Computed values

Compound	Space group	Case	Functional	Remark	Result
a-In–Ga–Zn–O with cation ratio In:Ga:Zn = 3:1:2	-	O atom (bonded to 1 In and 3 Zn at 1.96 to 2.14 Å), defect-free, quenched sample 4	r2SCAN with semicore states	such values missed their lab check; a learned potential made the glass	nuclear quadrupole coupling constant C_Q of ¹⁷O 3.35 MHz
loss of one N atom from adsorbed HCN to the Ru(0001) surface, leaving CH* and N*	-	-	RPBE//rev-vdW-DF2	-	forward barrier E_a,fwd, referenced to the adsorbed reactant 0.64 eV; transition-state energy referenced to the vapor-phase reactant -0.57 eV
SrZrO3 crystallized in a perovskite lattice	-	(001) film at +1% biaxial strain, space group Pnma	DD-PBE0 on r2SCAN+rVV10 geometries	not checked against measurements	theoretical band gap E_g 5.75 eV
cation-deficient wurtzite Zn0.67Mg0.33O with 2.08% of cation sites vacant to compensate Al on 4.17% of cation sites	-	stress-free, one quasi-random Zn29Mg16Al2O48 cell	HSE06	not checked against measurements	longitudinal sound velocity v_33^D 6.78 km s⁻¹
H-passivated Si(111) surface with one H per top-layer Si	-	ordered monolayer of the alkene C14H12 (Si-H* + R-CH=CH2 → Si-CH2CH2R*, R = biphenyl-4-yl), 5.21 molecules per nm², 2 per cell	r2SCAN+rVV10 on rev-vdW-DF2 geometries	not checked against measurements	ΔE_rxn per molecule (vs uncoated surface + gas, negative if favourable) -1.78 eV
beta-Si3N4	P63/m, #176	V_N–Mg_Si complex, charge -2, spin 1/2, on the N site with 3 Si at a mean 1.73 Å, about Cs symmetry, nucleus: Si with 3 N at 1.77 to 1.78 Å, 2.95 Å from the atom with the most spin	PBEsol on HSE06 geometries	the isotropic part lacks core polarization	²⁹Si isotropic hf coupling (A_xx + A_yy + A_zz)/3 -659 MHz; ²⁹Si anisotropic hyperfine parameter b (with A∥ = a + 2b) -29.7 MHz
Ir(111), with a quarter layer of O in fcc hollows (2×2)	-	C atom (bonded to 3 H and C; 2.7 Å above the adsorbate-free surface's top heavy atom) of intact adsorbed Ru(EtCp)2, coverage 0.98 per nm²	r2SCAN ΔSCF on r2SCAN+rVV10 geometries	not checked against measurements; partly dissociated, with a bond stretched by over 18%	initial-state part of the C 1s shift (relative to C bonded to 3 H and C in gaseous Ru(EtCp)2, after adding the adsorbate-free surface's work function) 1.43 eV
inward diffusion of O at the Ru/Si-terminated CsCl-type RuSi(110) surface	-	the most weakly bound atom of an adsorbed layer of 5.5 O atoms/nm² (4 per cell), with the others left on the surface, from its most stable site on the surface to that 2.15 to 4.3 Å deep	r2SCAN+rVV10 + harmonic transition-state theory on rescaled rev-vdW-DF2 geometries and vibrations	not checked against measurements; the layer reconstructs the surface, and other reconstructions may be lower	decimal logarithm of the rate constant k in reciprocal seconds at 200 °C -32.8; decimal logarithm of the rate constant k in reciprocal seconds at 300 °C -24.8; decimal logarithm of the rate constant k in reciprocal seconds at 400 °C -19.2
bare wurtzite ZnO(10-10)	-	ordered monolayer of the phosphonic acid C8H19O3P (R-PO(OH)2 → RPO3H* + H*, R = octyl, H* on a surface anion)	r2SCAN+rVV10 on rev-vdW-DF2 geometries	not checked against measurements; a small difference, which magnifies errors; at one density or more, protons moved, so the layer isn't quite the equation's product	reaction energy per additional molecule as coverage goes from 2.39 to 2.98 nm⁻² (negative if favourable) -4.1 eV
dissociation of SeH(SiH3) into Se(SiH3) and H in the gas phase	-	-	B2GP-PLYP-D3(BJ)//ωB97X-D3(BJ)	not checked against measurements	bond dissociation energy at 0 K 3.17 eV
wurtzite GaN	P63mc, #186	C_Ga defect	r2SCAN	-	nearest-neighbour C–N distance, charge state +1 1.56 Å; displacement of C from the lattice site in charge state +1 0.01 Å
V_O in a Ti3AlC(001)/m-HfO2(001)/Ti3AlC(001) stack	-	2.0 Å from the electrode's outer plane at interface 2, at a site bonded to 1 Al + 2 Hf, 7.5×10¹³ per cm²	HSE06	one site in one model; includes a false magnetism of the electrode; far spins add noise; not checked against measurements	defect formation energy for electrons exchanged with the electrode Fermi level, with respect to O2 molecules 5.59 eV; O scavenging energy with the electrode interior taking up this site's O interstitially (negative = energy gain) 1.60 eV; ΔE(O at this site + existing V_C in electrode → O on the C site), negative if downhill 0.33 eV; E(O moved to nearer interface) − E(O at this site) 0.28 eV
MoH2(cyclo[CCHCHCHCH])Cp adsorbed on Si-terminated hexagonal MoSi2(10-11)	-	-	r2SCAN+rVV10//rev-vdW-DF2	the same calculation in rev-vdW-DF2 missed its lab check	formation energy relative to Mo(s), CH4(g) and H2(g) 10.67 eV
bare Al(111) surface	-	etch step Cl2(g) → 2 Cl (each on 1 Al) (Cl2 breaking its Cl-Cl bond), 1.10 nm² cell	RPBE//r2SCAN+rVV10	not checked against measurements	ΔE from the separated reactants to the product -3.86 eV
clean Pt(111) compared with amorphous HfO2 with an OH density of 6.7 nm⁻²	-	initial uptake of tetrakis(dimethylamido)hafnium after the inhibitor bis(dimethylamino)dimethylsilane (100 Pa; a layer with a one-molecule gap in each cell wherever it stays), precursor at 10 Pa	transition-state theory on rev-vdW-DF2//r2SCAN+rVV10 (no better than guessing on published processes)	this method missed its lab check on sticking probabilities; first steps on ideal surfaces, not a film's selectivity; one patch of a glass that a learned potential made; this approach missed its lab check on selectivity; uptake on HfO2 may be too high; uptake on Pt(111) may be too high	log10(R_Pt(111)/R_HfO2) for uptake at 150 °C 0.0; log10(R_Pt(111)/R_HfO2) for uptake at 250 °C 0.0; log10(R_Pt(111)/R_HfO2) for uptake at 350 °C 0.3
2×1-reconstructed (100) face of germanium with each row consisting of identically oriented OH–Ge–Ge–H dimers	-	band of the skeletal bend at Mo bonded to Cl and three O (the higher in wavenumber of 2 such; one mode per cell) at the reacting site after the step O-H* + MoO2Cl2 → O-MoO2Cl* + HCl, 1.3 nm² cell	r2SCAN+rVV10	not checked against measurements; this method's intensities are noisy on Si and Ge, and weak ones by twofold or more; the product may have lower forms	out-of-plane IR intensity per cell 2.9 km/mol
a-InGaZnO4 (cooling rate 270 K/ps)	-	O atom (bonded to 1 In, 1 Ga and 2 Zn at 1.83 to 2.50 Å), defect-free, quenched sample 7	r2SCAN with semicore states	such values missed their lab check; a learned potential made the glass	nuclear quadrupole coupling constant C_Q of ¹⁷O -3.54 MHz
bare α-Al2O3(0001)	-	ordered monolayer of the alcohol C8H18O (R-OH → RO* + H*, R = octyl, H* on a surface anion), 5.11 molecules per nm², 1 per cell	BEEF-vdW on rev-vdW-DF2 geometries	not checked against measurements	ΔE_rxn per molecule (vs uncoated surface + gas, negative if favourable) -2.11 eV
NiCl2(10-14) facet	-	reaction Ni(PMe3)2* + 2 Cl* → Ni vacancy + NiCl2(PMe3)2(g) at a top Ni atom (originally bonded to 5 Cl), 1.44 nm² cell	RPBE//r2SCAN+rVV10	not checked against measurements; another spin state is close in energy; its electronic state is in doubt	etch product desorption energy -0.43 eV
Ag_6 on TiN(111) whose next N layer is fully replaced by NH	-	unreacted with the surface	r2SCAN+rVV10	this method missed its lab check; a larger cell may hold a lower, longer shape; an idealized termination	energy of the heaped or upright form less the flat-lying form -0.04 eV
a-In–Ga–Zn–O with cation ratio In:Ga:Zn = 2:1:2	-	O atom (bonded to 1 In, 1 Ga and 1 Zn; 2.60 Å from the defect) at an O vacancy (charge +2; the missing O was bonded to 1 In and 2 Ga; nearest metals Ga at 2.6 Å, In at 2.7 Å, Ga at 2.8 Å, Zn at 3.3 Å and Ga at 3.3 Å)	HSE06 on r2SCAN geometries	such values missed their lab check; a learned potential made the glass	nuclear quadrupole coupling constant C_Q of ¹⁷O 4.91 MHz
AlMeCl2 adsorbed on fluorinated monoclinic HfO2(-111), with 18.3 F per nm²	-	coverage 0.76 per nm², intact	RPBE-D3//r2SCAN+rVV10	not checked against measurements; counts from the monomer, though the vapour can be largely dimers; the surface is metastable, as it has a lower form; a bond of the surface opens	binding energy to the surface (negative if bound) -1.23 eV
gas-phase reaction Sr(dmamp)2 → Sr(dmamp) + dmamp	-	dmamp: 1-dimethylamino-2-methyl-2-propoxo	PBE0-D3(BJ)	-	Sr-O bond distance to the departing ligand in the reactant complex 2.246 Å; Sr-N bond distance to the departing ligand in the reactant complex 2.674 Å; total Mayer-Wiberg bond order to the leaving ligand 0.36; Σq_Bader over the atoms of the leaving ligand, reactant state -0.81 e; electronic bond dissociation energy without fragment relaxation 453 kJ/mol
pair of neutral Na and In atoms in vacuum	-	lowest electronic state found	scalar-relativistic r2SCAN	-	highest occupied molecular orbital (HOMO) energy at r = 0.5 Å -6.20 eV; highest occupied molecular orbital (HOMO) energy at r = 0.6 Å -6.08 eV; highest occupied molecular orbital (HOMO) energy at r = 0.7 Å -5.36 eV; highest occupied molecular orbital (HOMO) energy at r = 0.8 Å -4.86 eV; highest occupied molecular orbital (HOMO) energy at r = 0.9 Å -4.19 eV; highest occupied molecular orbital (HOMO) energy at r = 1 Å -4.74 eV
the reaction Rh(C2H4)2Cp(g) + 23/2 H2(g) → Rh(s) + 9 CH4(g)	-	-	CCSD(T) with measured sublimation enthalpies	-	ΔH_r at 298 K -9.34 eV
SiI(CH3)3/Cu(111) adsorption system	-	-	detailed balance with unit sticking on rev-vdW-DF2	this method missed its lab check on binding energies	log10(k_d/s⁻¹) for desorption at 200 °C 9.6; log10(k_d/s⁻¹) for desorption at 300 °C 10.6; log10(k_d/s⁻¹) for desorption at 400 °C 11.4
fourth transition state in the aqueous cleavage of the Si-O bond of SiF2-O in the ring SiF2O(SiH2O)4 (a cluster model of SiO2) by acid hydrolysis with H3O⁺	-	3 further explicit waters, etchant at 1 mol/L, associative path; at this point: Si-O breaks	ωB97M-V/SMD//B3LYP-D4	-	Si(central)–O(leaving) Wiberg index 0.19; central Si atomic charge (IAO) 2.03 e; q_IAO(leaving O) -0.86 e
4H-SiC	P63mc	Co on C's site, 4H polytype, quasi-cubic (k) C site, charge -1, Co relaxed off the site, like an interstitial beside a vacancy, no free-carrier scattering, 1e20 defects/cm³	PBEsol (partly with r2SCAN force constants) + T-matrix and Boltzmann transport	the same calculation in r2SCAN missed its lab check on dopants that give free carriers; the defect's scattering is probably a little low; from a small supercell, whose images affect the defect strongly	mean phonon-defect scattering rate τ⁻¹ at a frequency of 2 THz 1.4 ns⁻¹; mean phonon-defect scattering rate τ⁻¹ at a frequency of 3 THz 11 ns⁻¹; mean phonon-defect scattering rate τ⁻¹ at a frequency of 4 THz 97 ns⁻¹; mean phonon-defect scattering rate τ⁻¹ at a frequency of 6 THz 250 ns⁻¹; mean phonon-defect scattering rate τ⁻¹ at a frequency of 8 THz 170 ns⁻¹; mean phonon-defect scattering rate τ⁻¹ at a frequency of 12 THz 180 ns⁻¹
gaseous WCl5(py)	-	py: pyridine	ωB97M-V//PBE0-D3(BJ)	-	ground-state multiplicity 2
Si adatom on the Si-terminated (021) surface of C49 ZrSi2	-	ideal cut	PBEsol + transition-state theory with r2SCAN vibrations	the same calculation in r2SCAN missed its lab check on pure metals' adatoms; a lower path may exist; another, rearranged cut of this plane is lower; this ideal face wouldn't be stable in equilibrium	log10[D_d (cm²/s)] across [100] at T = 300 °C -13.2
CO2(a) → CO(a) + O(a) on the Mo(110) surface with a preadsorbed oxygen density of 6.2 atoms/nm²	-	1.12 nm² cell	harmonic transition-state theory on rev-vdW-DF2	this method missed its lab check on clean surfaces' barriers; the layer rearranges into a higher form than its reference, and a lower one may exist; any barrier to entering the layer is left out	common logarithm of the reaction probability per surface collision from the gas phase at 300 °C, layer blocking not included 0.0
gas-phase dissociation MoEt⁻ → Mo⁻ + C2H5	-	-	ωB97M-V//ωB97X-D3(BJ)	not checked against measurements	energy change on dissociation at 0 K 1.79 eV